Computed values

compound & space group & system & theory & computed band gap [eV] \\
\hline
cubic Ta-Cu-Al compound TaCu$_{2}$Al & Fm$\bar{3}$m, cubic & - & r2SCAN & 0.00 \\
YAt3 & Cmcm & - & HSE06+D3(BJ) & 1.86 \\
Al$_3$Cu$_3$NbTa & P4mm, #99 & under biaxial strain of -3% in the (001) plane & HSEsol & 0.00 \\
Rh2AlSi2 & P-3m1 & on the lattice of Ni2AlSi2 & HSE06 & 0.00 \\
cubic Sc-Cu compound ScCu$_{3}$ & Fm$\bar{3}$m, cubic & - & PBEsol & 0.00 \\
pyrochlore Lu2Ti2O7 & Fd-3m & at 3 GPa & r2SCAN & 3.08 \\
ZnLaYAl & F-43m & - & HSE06 & 0.00 \\
Ba3Ga2O6 & I4/mmm & on the lattice of Sr3Ga2O6 & HSE06 & 3.02 \\